Task: estimate the r2SCAN result for MoGe2 in P6222 (+0.75% biaxial strain in the (0001) plane).
Answer: strain energy per atom 1.639 meV/atom and ⟨σ∥⟩ (tension positive) 2.268 GPa

Q: What does HSE06 give for BiTeSe3 in P21/m?
A: The calculated band-gap energy is 0.00 eV.

Q: What does PBEsol0 give for K2AgF3 in P-3m1?
A: The calculated band-gap energy is 4.70 eV.

Q: What does LDA give for C14H14N4O4 in No. 2?
A: The calculated minimum vertical band gap is 1.501 eV.